Q: What does rev-vdW-DF2 give for Co(CH2CCH2) adsorbed on Co(0001)?
A: The shortest bond from adsorbate Co to surface Co is 2.23 Å, the shortest bond from adsorbate C to surface Co is 1.95 Å, the longest C-H bond length within the adsorbate is 1.12 Å, the Co-C bond length within the adsorbate is 1.90 Å and the C-C bond length within the adsorbate is 1.46 Å.